DFT results

NpOs2Si2 (space group I4/mmm), 189Os Mössbauer spectrum by r2SCAN → Os isomer shift relative to a ¹⁸⁹Ir source 0.06 mm/s, nuclear quadrupole coupling constant of osmium 9.76 mm/s, osmium electric field gradient (V_zz) 13.7 ×10²¹ V/m², asymmetry parameter η of the Os EFG tensor 0.09